compound, symmetry, case, theory, "d_min(Ni–Te), q = 0 [Å]", nickel displacement from the lattice site in the 0 charge state [Å], "d_min(Ni–Te), q = -1 [Å]", nickel displacement from the lattice site in the -1 charge state [Å]
zinc-blende CdTe, F-43m, Ni on Cd's site, DFT-HSE06, 2.63, 0.09, 2.60, 0.03